Simulation summary

tetragonal AgNaO (P4/mmm, tetragonal), pressurized to 2.5 GPa
functional: GGA-PBEsol
crystallographic density Dx: 5.533 g/cm³
nearest-neighbor distance averaged over all atoms: 2.126 Å
average distance from the Na site to its 2 nearest neighbors: 2.335 Å

W2SiN (P4/mmm)
functional: GGA-PBE
crystallographic density Dx: 12.90 g/cm³
nearest-neighbor distance averaged over all atoms: 2.361 Å
lattice parameter a: 3.339 Å
length of lattice vector c: 4.730 Å
average distance from the W site to its 6 nearest neighbors: 2.362 Å

tetragonal TiMoAl₂ (P4/mmm, tetragonal)
functional: GGA-PBE
crystallographic density Dx: 5.210 g/cm³
nearest-neighbor distance averaged over all atoms: 2.763 Å
lattice parameter a: 2.763 Å
length of lattice vector c: 8.261 Å
average distance from the Mo site to its 12 nearest neighbors: 2.803 Å

As (Pm-3m)
functional: GGA-PBE
crystallographic density Dx: 6.094 g/cm³
nearest-neighbor distance averaged over all atoms: 2.733 Å
lattice parameter a: 2.733 Å
average distance from the As site to its 6 nearest neighbors: 2.733 Å
experimental value: As (grey, trigonal, R-3m): density = 5.73 g/cm³ (298 K)